Simulation summary

When an isolated slab with 6 metal-atom layers built from bulk P21/c ZrO2 in the (-111) orientation (2×1 cell, bare, 2 Y on Zr sites and 1 O vacancy per 89 Å² cell, dopants in the middle layers) is calculated with PBEsol on r2SCAN+rVV10 geometries (remark: not checked against measurements), the solution energy (taking up bixbyite Y2O3 and giving off monoclinic ZrO2) is 0.662 eV per Y and the magnitude of the change on doping in the vacuum-level step is 0.12 eV.